[Ga(C<sub>3</sub>H<sub>10</sub>N<sub>2</sub>)(H<sub>2</sub>O)<sub>4</sub>]3+ in water, octahedral, singlet, ligand bound by 2 amine N; ligand, in any protonation state: 1,3-diaminopropane
functional: ωB97M-V/SMD//B3LYP-D4 with no outer waters
Wiberg bond order from Ga to the ligand's amine N: 0.48
Wiberg bond order from Ga to water: 0.38

[Ga(CH<sub>5</sub>N)(H<sub>2</sub>O)<sub>5</sub>]3+ in water, octahedral, singlet, ligand bound by 1 amine N; ligand, in any protonation state: methylamine
functional: ωB97M-V/SMD//B3LYP-D4 with no outer waters
Wiberg bond order from Ga to the ligand's amine N: 0.49
lowest Wiberg bond order from Ga to water: 0.38
highest Wiberg bond order from Ga to water: 0.40